Computed values

GGA-PBEsol predicts that the P21/c monoclinic phase of HfO2 with Ti dopants occupying 9.38% of cation sites (fully relaxed, single Hf29Ti3O64 SQS) (remark: not checked against measurements) has a short lattice constant of the pseudocubic cell of 5.070 Å, a length of the middle pseudocubic axis of 5.150 Å and a largest of the three pseudocubic cell lengths of 5.257 Å.

r²SCAN predicts that monoclinic P21/c ZrO2 with 6.25% cation-site Ga doping and 1.56% of O sites vacant for charge compensation (fully relaxed, single Zr30Ga2O63 SQS) (remark: not checked against measurements) has a short lattice constant of the pseudocubic cell of 5.156 Å, a length of the middle pseudocubic axis of 5.186 Å and a largest of the three pseudocubic cell lengths of 5.343 Å.

GGA-PBEsol predicts that monoclinic P21/c ZrO2 with 3.12% cation-site Ba doping and 1.56% of O sites vacant for charge compensation (fully relaxed, single Zr31BaO63 SQS) (remark: not checked against measurements) has a short lattice constant of the pseudocubic cell of 5.128 Å, a length of the middle pseudocubic axis of 5.238 Å and a largest of the three pseudocubic cell lengths of 5.300 Å.

DFT-LDA predicts that monoclinic P21/c HfO2 with 9.38% cation-site Mn doping and 4.69% of O sites vacant for charge compensation (fully relaxed, single Hf29Mn3O61 SQS) (remark: not checked against measurements) has a short lattice constant of the pseudocubic cell of 5.069 Å, a length of the middle pseudocubic axis of 5.093 Å and a largest of the three pseudocubic cell lengths of 5.233 Å.

r²SCAN predicts that the antipolar Pbca polymorph of Hf0.5Zr0.5O2 co-substituted with aluminum (3.12% of metal sites) and yttrium (3.12% of metal sites) and compensated by oxygen vacancies (1.56% of oxygen sites) (fully relaxed, single Hf15Zr15AlYO63 SQS) (remark: not checked against measurements) has a short lattice constant of the pseudocubic cell of 5.031 Å, a length of the middle pseudocubic axis of 5.088 Å and a largest of the three pseudocubic cell lengths of 5.242 Å.

r²SCAN predicts that Lu-Ta co-doped m-ZrO2 (P21/c), 3.12 cat% Lu and 3.12 cat% Ta (fully relaxed, single Zr30LuTaO64 SQS) (remark: not checked against measurements) has a short lattice constant of the pseudocubic cell of 5.153 Å, a length of the middle pseudocubic axis of 5.224 Å and a largest of the three pseudocubic cell lengths of 5.329 Å.

r²SCAN+rVV10 gives HfO2 in space group Pca2₁ (No. 29) (in-plane lattice fixed to the polar phase's (101) plane at -2% biaxial strain, most stable orientation of this phase) (remark: not checked against measurements) a short lattice constant of the pseudocubic cell of 4.918 Å, a length of the middle pseudocubic axis of 5.036 Å and a largest of the three pseudocubic cell lengths of 5.229 Å.

r²SCAN+rVV10 gives Lu-Ta co-doped m-HfO2 (P21/c), 12.5 cat% Lu and 12.5 cat% Ta (fully relaxed, single Hf24Lu4Ta4O64 SQS) (remark: not checked against measurements) a short lattice constant of the pseudocubic cell of 5.093 Å, a length of the middle pseudocubic axis of 5.195 Å and a largest of the three pseudocubic cell lengths of 5.255 Å.

r²SCAN+rVV10 gives tetragonal Hf0.5Zr0.5O2 in P42/nmc with Gd at 12.5% and Ce at 6.25% of the cation sites and O vacancies at 3.12% of the O sites for charge neutrality (fully relaxed, single Hf13Zr13Gd4Ce2O62 SQS) (remark: not checked against measurements; the tetragonal cell is distorted, and is tetragonal only on average; nearer to cubic than to tetragonal) a short lattice constant of the pseudocubic cell of 5.143 Å, a length of the middle pseudocubic axis of 5.160 Å and a largest of the three pseudocubic cell lengths of 5.164 Å.

HSE predicts that monoclinic (P21/c) Hf0.5Zr0.5O2 with Se on 3.12% of the anion sites (fully relaxed, single Hf16Zr16O62Se2 SQS) (remark: not checked against measurements) has a short lattice constant of the pseudocubic cell of 5.172 Å, a length of the middle pseudocubic axis of 5.252 Å and a largest of the three pseudocubic cell lengths of 5.276 Å.

r²SCAN gives m-HfO2 (space group P21/c) with substitutional La at 12.5% and Ti at 6.25% of cation sites plus charge-compensating vacancies at 3.12% of O sites (fully relaxed, single Hf26La4Ti2O62 SQS) (remark: not checked against measurements) a short lattice constant of the pseudocubic cell of 5.163 Å, a length of the middle pseudocubic axis of 5.205 Å and a largest of the three pseudocubic cell lengths of 5.349 Å.

HSE gives monoclinic P21/c HfO2 with 18.8% cation-site Cr doping and 4.69% of O sites vacant for charge compensation (fully relaxed, single Hf26Cr6O61 SQS) (remark: not checked against measurements) a short lattice constant of the pseudocubic cell of 5.102 Å, a length of the middle pseudocubic axis of 5.119 Å and a largest of the three pseudocubic cell lengths of 5.271 Å.

r²SCAN predicts that polar o-ZrO2 with 6.25% of the cations replaced by Y and 1.56% of the O sites left vacant as compensation (epitaxially strained to the (001) plane of the polar phase at -1% biaxial strain, in its own lowest-energy orientation, single Zr30Y2O63 SQS) (remark: not checked against measurements) has a short lattice constant of the pseudocubic cell of 5.037 Å, a length of the middle pseudocubic axis of 5.159 Å and a largest of the three pseudocubic cell lengths of 5.243 Å.

r²SCAN+rVV10 predicts that polar orthorhombic (Pca21) HfO2 with Mg on 3.12% of the cation sites and compensating vacancies on 1.56% of the O sites (clamped to the polar phase's (111) plane at +1% biaxial strain, in its own lowest orientation, one quasi-random Hf31MgO63 cell) (remark: not checked against measurements) has a short lattice constant of the pseudocubic cell of 5.040 Å, a length of the middle pseudocubic axis of 5.068 Å and a largest of the three pseudocubic cell lengths of 5.249 Å.

r²SCAN+rVV10 gives polar o-ZrO2 with 6.25% of the cations replaced by Al and 1.56% of the O sites left vacant as compensation (epitaxially strained to the (001) plane of the polar phase at 0% biaxial strain, in its own lowest-energy orientation, single Zr30Al2O63 SQS) (remark: not checked against measurements) a short lattice constant of the pseudocubic cell of 5.044 Å, a length of the middle pseudocubic axis of 5.070 Å and a largest of the three pseudocubic cell lengths of 5.257 Å.

GGA-PBEsol gives antipolar orthorhombic (Pbca) ZrO2 with La on 12.5% of the cation sites and Nb on 12.5% of the cation sites (stress-free, one quasi-random Zr24La4Nb4O64 cell) (remark: not checked against measurements) a short lattice constant of the pseudocubic cell of 5.085 Å, a length of the middle pseudocubic axis of 5.133 Å and a largest of the three pseudocubic cell lengths of 5.282 Å.